DFT results

Task: estimate the PBEsol ΔSCF on r2SCAN+rVV10 geometries result for an F atom (bonded to Hf of the surface) of reacted XeF2 (split into Xe (with no bond to the surface) and 2 × F (on Hf)) on non-crystalline HfO2 carrying 6.7 fluorine atoms per nm² of surface (coverage 0.84 per nm²) (remark: its lab check passed, but had no case like this; one small patch, and a learned potential made the glass; the surface is metastable, as it has a lower form; other products may be lower).
Answer: core-level F 1s binding energy (from the vacuum level of the adsorbate-free surface, calibrated to one measured line) 689.34 eV

Task: estimate the r2SCAN ΔSCF on r2SCAN+rVV10 geometries result for a surface F atom (bonded to Al; 0.1 Å below the adsorbate-free surface's top heavy atom; one of 2 alike) beside reacted SiH2Cl2 (split into ClH2Si (on Al and F) and Cl (on Al)) on AlN(0001) slab with three F adatoms per four first-layer Al atoms (coverage 1.00 per nm²) (remark: its lab check passed, but had no case like this; the slab has an unscreened polarization field; the slab's own field lowers the top's lines by roughly 0.55 eV against the substrate's; other products may be lower).
Answer: core-level F 1s binding energy (from the vacuum level of the adsorbate-free surface, calibrated to one measured line) 690.63 eV

Task: estimate the RPBE ΔSCF on r2SCAN+rVV10 geometries result for an F atom (bonded to 3 Ta of the surface) of reacted HF (split into F (on Ta) and H (on Ta)) on clean Ta(110) (coverage 0.81 per nm²) (remark: its lab check passed, but had no case like this; other products may be lower).
Answer: core-level F 1s binding energy (from the Fermi level, calibrated to one measured line) 685.28 eV

Q: What does PBEsol ΔSCF on r2SCAN+rVV10 geometries give for an F atom (in C5HF6O2; bonded to C; one of 6 alike) of reacted hexafluoroacetylacetone (enol) (split into C5HF6O2 (on Zn) and H (on O)) on hydroxylated wurtzite ZnO(10-10) with 3.0 on-top OH, 3.0 μ-OH and 3.0 H2O per square nanometre (coverage 0.75 per nm²) (remark: its lab check passed, but had no case like this; other products may be lower)?
A: The core-level F 1s binding energy (from the vacuum level of the adsorbate-free surface, calibrated to one measured line) is 692.98 eV.

Q: What does r2SCAN ΔSCF on r2SCAN+rVV10 geometries give for an F atom (in F3Si; bonded to Si; one of 3 alike) of reacted SiF4 (split into F3Si (on O) and F (on In)) on bare bixbyite In2O3(111) (coverage 0.56 per nm²) (remark: its lab check passed, but had no case like this; other products may be lower)?
A: The core-level F 1s binding energy (from the vacuum level of the adsorbate-free surface, calibrated to one measured line) is 692.22 eV.

Task: estimate the PBEsol ΔSCF on r2SCAN+rVV10 geometries result for a surface F atom (bonded to Si, and to Ta of the adsorbate; 0.1 Å above the adsorbate-free surface's top heavy atom) beside intact adsorbed TaCl5 on silicon (100) surface in the 2×1 reconstruction with one fluorine atom bonded to each dimer atom (coverage 0.85 per nm²) (remark: its lab check passed, but had no case like this).
Answer: core-level F 1s binding energy (from the vacuum level of the adsorbate-free surface, calibrated to one measured line) 692.50 eV

Task: estimate the r2SCAN ΔSCF on r2SCAN+rVV10 geometries result for an F atom (bonded to La of the surface; accepting 3 H bonds from O) of reacted XeF2 (split into Xe (with no bond to the surface) and 2 × F (on La)) on hydroxylated (0001) slab of hexagonal La2O3 (OH coverage: 10.0 nm⁻²) (coverage 0.83 per nm²) (remark: its lab check passed, but had no case like this; one of several forms of this termination; the surface is metastable, as it has a lower form; other products may be lower; a little less sure, as it converged slowly).
Answer: core-level F 1s binding energy (from the vacuum level of the adsorbate-free surface, calibrated to one measured line) 686.56 eV

Task: estimate the HSE06 ΔSCF on r2SCAN+rVV10 geometries result for an F atom (bonded to C; one of 6 alike) of intact adsorbed hexafluoroacetylacetone (enol) on amorphous Al2O3 with 7.2 F per nm² (coverage 0.90 per nm²) (remark: its lab check passed, but had no case like this; one small patch, and a learned potential made the glass; the surface is metastable, as it has a lower form).
Answer: core-level F 1s binding energy (from the vacuum level of the adsorbate-free surface, calibrated to one measured line) 694.77 eV